Computed values

## Zn4P6ON12 in I-43m, (110) facet, terminated by a half layer of P over 2 N, Zn and P2N3, from the bulk band edges
HSE06 results
electron affinity (EA): 3.20 eV

## CdZn2Se3 (cadmium zinc selenide) in Cc, (010) facet, terminated by CdZnSe over Se, from the bulk band edges
r2SCAN+rVV10 results
electron affinity (EA): 4.44 eV

## hexagonal GeSb2Te4 in R-3m, (10-110) surface, ending in Te over Sb, from the bulk band edges
r2SCAN+rVV10 results
electron affinity (EA): 4.12 eV

## SrRuO3 in Cm, (100) surface, ending in 2 O over Ru, from the bulk band edges
HSE06 results
electron affinity (EA): 4.36 eV

## LuTaO4 (lutetium tantalum oxide) in I41/a, (001) facet, terminated by 2 O over LuTa, from the bulk band edges
HSE06 results
electron affinity (EA): 2.70 eV

## SrVHTeO6 in P21/c, (100) facet, terminated by O over VO, from the bulk band edges
HSE06 results
electron affinity (EA): 4.05 eV

## BaP8 (barium phosphide) in P-1, (010) facet, terminated by P over BaP2, from the bulk band edges
r²SCAN results
electron affinity (EA): 3.50 eV

## pyrochlore Y2Hf2O7 in Fd-3m, (211) facet, terminated by a half layer of YHfO over O, from the bulk band edges
HSE06 results
electron affinity (EA): 1.05 eV

## Ba3AgBiO6 (barium silver bismuth oxide) in R-3c, (11-20) facet, terminated by Ba2O2 over Ba, from the bulk band edges
HSE06 results
electron affinity (EA): 1.56 eV

## Fe2GeO4 in I41/a, (110) facet, terminated by Ge over Fe2O4, from the bulk band edges
r2SCAN+U results
electron affinity (EA): 2.74 eV

## Sc2V4O9 in P2/c, (001) surface, ending in V over 3 O and Sc, from the bulk band edges
HSE06 results
electron affinity (EA): 2.55 eV

## CdZnS2 (cadmium zinc sulfide) in I-42d, (001) facet, terminated by Cd (out of CdZn) over 2 S, from the bulk band edges
r²SCAN results
electron affinity (EA): 3.66 eV

## Cs2NaC6N9 in P63/m, (21-30) facet, terminated by 0.5 N (out of 2 N) over C, N (out of CN2), 0.5 N (out of NaN), C, N (out of CN2), Cs, a half layer of N and C, from the bulk band edges
HSE06 results
electron affinity (EA): 1.29 eV

## Li8TaNb7O24 (lithium tantalum niobium oxide) in R3, (10-10) facet, terminated by 4 O over Li4Nb4O4, from the bulk band edges
r²SCAN results
electron affinity (EA): 4.31 eV

## antifluorite Na2Te, (111) facet, terminated by Na over Te, from the bulk band edges
HSE06 results
electron affinity (EA): 1.60 eV

## double perovskite Sr2YSbO6, (010) facet, terminated by O over O and SrO, from the bulk band edges
r²SCAN results
electron affinity (EA): 1.82 eV